Simulation summary

PBE+D3(BJ) gives Zn3P2 (space group Pn-3m) (at 12 GPa) a density of states N(E) averaged over approximately E_F ± 0.2 eV of 0.107 states/eV per atom.
rev-vdW-DF2 gives AlBAs2 (space group C2/m) (at the lattice parameters of AlBSb2) a density of states N(E) averaged over approximately E_F ± 0.2 eV of 0.421 states/eV per atom.
r²SCAN predicts that Al2Sc2InGa2N7 (space group Imm2) has an electron effective mass of 0.59 m₀.
PET-OMat-S+D3(BJ) (machine-learned potential) gives B2Al3As4Sb (space group Cm) a volume of 20.0 Å³ per atom.
revPBE gives Pb2TiSnO6 (space group Pmm2) an electron effective mass of 0.58 m₀.
PET-OMAD-S (machine-learned potential) predicts that In2GeSiO7 (space group Cm) has a volume of 12.5 Å³ per atom.
PBE gives LiFeC2O6 (space group R32) (uniaxial [0001] strain of -1.5%) a magnetic moment of 0.50 μB/atom.
Experiment gives SrSe (Fm-3m) a band gap of 3.81 eV (NaCl type, single crystal, 2 K, indirect, X conduction band to Gamma valence band). PBEsol+D3 gives B1 SrSe a theoretical VBM–CBM gap of 2.02 eV.